Computed values

Compound & Symmetry & Functional & Volume [Å³/atom] \\
\hline
SrHfN$_{2}$ (strontium hafnium nitride) & P4/nmm & DFT-PBEsol & 16.4 \\